Simulation summary

According to r²SCAN, CaSc2TiO6 (space group R-3, no. 148) (in the unit cell of CaSc2HfO6) has a lowest optical phonon at the zone centre (negative if imaginary) of 130.6 cm⁻¹, a mean electronic relative permittivity of 4.015, a long-wavelength refractive index (mean over directions) of 2.004 and a birefringence (extraordinary less ordinary index) of -0.371.